1. monoclinic Al<sub>6</sub>N<sub>4</sub>PSb (space group Cm), neutral N vacancy (site 3 of 4), simulation box of 24 atoms: PBEsol (remark: doubtful: it relaxed to a cell whose proportions differ from the given one's by over 8%) density of electronic states g(E) within roughly 0.4 eV on either side of the Fermi level 0.165 states/eV per atom
2. W6Mo (space group Fmmm), Ta substituting for Mo, 25% Ta: r²SCAN+SOC density of electronic states g(E) within roughly 0.4 eV on either side of the Fermi level 0.388 states/eV per atom
3. double perovskite Ba<sub>2</sub>LuIrO<sub>6</sub>, Pb incorporated on the Ir sublattice, 1 out of 4: vdW-DF-C09 density of electronic states g(E) within roughly 0.4 eV on either side of the Fermi level 0.354 states/eV per atom, spin polarization around the Fermi energy -25.82 %, total magnetic moment per cell 5.95 Bohr magnetons, largest single-site spin moment (m<sub>max</sub>) 0.990 Bohr magnetons
4. K3ZnF6 (space group I4/m), Sr substituting for K (8-fold site), 1 in 9: r2SCAN density of electronic states g(E) within roughly 0.4 eV on either side of the Fermi level 0.510 states/eV per atom
5. B2 IrAl (space group Pm-3m), Mo substituting for Ir, 25% Mo: vdW-DF3-opt2 density of electronic states g(E) within roughly 0.4 eV on either side of the Fermi level 0.643 states/eV per atom
6. monoclinic TiTa<sub>2</sub>C<sub>2</sub> (space group C2/c), N incorporated on the C sublattice, 1 out of 12: HSE06 density of electronic states g(E) within roughly 0.4 eV on either side of the Fermi level 0.397 states/eV per atom
7. tetragonal Sc<sub>3</sub>NiAu<sub>2</sub> (space group P4/mmm), Cu incorporated on the Ni sublattice, 1 out of 4: HSE06 density of electronic states g(E) within roughly 0.4 eV on either side of the Fermi level 0.525 states/eV per atom
8. Ca2ScPd3As4 (space group P-4m2), neutral Pd vacancy (8-fold site), 40-atom cell: PBEsol density of electronic states g(E) within roughly 0.4 eV on either side of the Fermi level 0.401 states/eV per atom
9. SnNb2MoS8 (space group P3m1), neutral S vacancy (site 1 of 8), 36-atom cell: r²SCAN+rVV10 (remark: doubtful) density of electronic states g(E) within roughly 0.4 eV on either side of the Fermi level 0.233 states/eV per atom, total magnetic moment per cell 2.309 Bohr magnetons
10. tetragonal Mg<sub>4</sub>ScZn<sub>5</sub> (space group P4/mmm), neutral Sc vacancy, simulation box of 40 atoms: PBEsol density of electronic states g(E) within roughly 0.4 eV on either side of the Fermi level 0.385 states/eV per atom
11. ZrPtSe2Te2 (space group P-3m1), neutral Se-on-Te antisite, 24-atom cell: LDA density of electronic states g(E) within roughly 0.4 eV on either side of the Fermi level 0.320 states/eV per atom
12. Ta3Nb3Co7 (space group R3m), Sn substituting for Ta (16-fold site), 1 in 12: HSE06 density of electronic states g(E) within roughly 0.4 eV on either side of the Fermi level 0.623 states/eV per atom
13. hexagonal Mn<sub>3</sub>ZnC<sub>2</sub> (space group P6<sub>3</sub>/mmc): r2SCAN density of electronic states g(E) within roughly 0.4 eV on either side of the Fermi level 0.421 states/eV per atom, spin polarization around the Fermi energy -27.54 %, largest single-site spin moment (m<sub>max</sub>) 2.712 Bohr magnetons
14. Y21Se12Cl2 (space group P1), close pair: r2SCAN density of electronic states g(E) within roughly 0.4 eV on either side of the Fermi level 0.667 states/eV per atom, pair binding energy (negative = bound) 0.066 eV
15. Zr4CoGa (space group P4/mcc), neutral Ga-on-Co antisite, 24-atom cell: BEEF-vdW density of electronic states g(E) within roughly 0.4 eV on either side of the Fermi level 1.248 states/eV per atom
16. hexagonal Mo<sub>2</sub>Ir<sub>3</sub>Rh<sub>3</sub> (space group P-6m2), Fe incorporated on the Ir sublattice, 1 out of 9: r2SCAN density of electronic states g(E) within roughly 0.4 eV on either side of the Fermi level 0.695 states/eV per atom, spin polarization around the Fermi energy -0.03 %, total magnetic moment per cell 1.453 Bohr magnetons, largest single-site spin moment (m<sub>max</sub>) 2.636 Bohr magnetons
17. trigonal Hf<sub>2</sub>Zr<sub>2</sub>TaS<sub>10</sub> (space group P-3m1): r²SCAN+D3(BJ)-ATM density of electronic states g(E) within roughly 0.4 eV on either side of the Fermi level 0.202 states/eV per atom
18. trigonal Ti<sub>3</sub>MoAl<sub>2</sub> (space group P-3m1), neutral Mo-on-Al antisite defect, simulation box of 54 atoms: r2SCAN density of electronic states g(E) within roughly 0.4 eV on either side of the Fermi level 0.525 states/eV per atom
19. hexagonal Mg<sub>7</sub>Y<sub>3</sub>Ru (space group P6<sub>3</sub>/mmc): mBEEF density of electronic states g(E) within roughly 0.4 eV on either side of the Fermi level 0.604 states/eV per atom
20. trigonal K<sub>3</sub>Ta<sub>2</sub>PbO<sub>9</sub> (space group P-3m1), Y incorporated on the K sublattice (site 1 of 2), 1 out of 6: r²SCAN+SOC density of electronic states g(E) within roughly 0.4 eV on either side of the Fermi level 0.000 states/eV per atom
21. PdCuTe4 (space group P2/m), P substituting for Te (next to 1 Cu and 2 Pd), 1 in 32: vdW-DF3-opt2 density of electronic states g(E) within roughly 0.4 eV on either side of the Fermi level 0.516 states/eV per atom
22. trigonal TiPt<sub>4</sub>S<sub>10</sub> (space group P-3m1), neutral S vacancy (site 4 of 5), simulation box of 45 atoms: rVV10 density of electronic states g(E) within roughly 0.4 eV on either side of the Fermi level 0.247 states/eV per atom
23. trigonal BaLaAu<sub>2</sub>Zn<sub>2</sub> (space group P-3m1), Al incorporated on the Zn sublattice, 1 out of 8: AM05 density of electronic states g(E) within roughly 0.4 eV on either side of the Fermi level 0.708 states/eV per atom
24. tetragonal HfAu<sub>5</sub>Zn<sub>4</sub> (space group P4/mmm), Hg incorporated on the Zn sublattice (site 1 of 2), 1 out of 16: r2SCAN density of electronic states g(E) within roughly 0.4 eV on either side of the Fermi level 0.368 states/eV per atom
25. monoclinic Mg<sub>6</sub>Ni<sub>2</sub>Ag (space group C2/m): HSE06 density of electronic states g(E) within roughly 0.4 eV on either side of the Fermi level 0.336 states/eV per atom
26. hexagonal Hf<sub>6</sub>RuGa<sub>2</sub> (space group P-62m), neutral Hf-on-Ga antisite defect, simulation box of 27 atoms: HSE06 density of electronic states g(E) within roughly 0.4 eV on either side of the Fermi level 0.724 states/eV per atom
27. rhombohedral HfTi<sub>2</sub>Cr<sub>2</sub>N<sub>5</sub> (space group R3m), Mo incorporated on the Ti sublattice (site 1 of 2), 1 out of 8: r2SCAN density of electronic states g(E) within roughly 0.4 eV on either side of the Fermi level 0.259 states/eV per atom, spin polarization around the Fermi energy -23.63 %, total magnetic moment per cell 20.42 Bohr magnetons, largest single-site spin moment (m<sub>max</sub>) 2.674 Bohr magnetons
28. orthorhombic Ta<sub>4</sub>Co<sub>7</sub>IrAl<sub>4</sub> (space group Immm), small pair separation: HSE06 density of electronic states g(E) within roughly 0.4 eV on either side of the Fermi level 0.150 states/eV per atom, spin polarization around the Fermi energy 85.97 %, total magnetic moment per cell 16 Bohr magnetons, largest single-site spin moment (m<sub>max</sub>) 1.485 Bohr magnetons
29. hexagonal LaNiP (space group P6<sub>3</sub>/mmc): r²SCAN+rVV10 density of electronic states g(E) within roughly 0.4 eV on either side of the Fermi level 0.517 states/eV per atom
30. triclinic LaMnAl<sub>11</sub> (space group P-1), Ni incorporated on the Al sublattice (next to 10 Al), 1 out of 22: HSE03 density of electronic states g(E) within roughly 0.4 eV on either side of the Fermi level 0.357 states/eV per atom
31. triclinic Ag<sub>3</sub>PtAu<sub>4</sub>Al<sub>8</sub> (space group P1): PBEsol (remark: doubtful) density of electronic states g(E) within roughly 0.4 eV on either side of the Fermi level 0.223 states/eV per atom
32. hexagonal Ti<sub>2</sub>VS<sub>3</sub> (space group P6<sub>3</sub>22): HSE06 density of electronic states g(E) within roughly 0.4 eV on either side of the Fermi level 0.455 states/eV per atom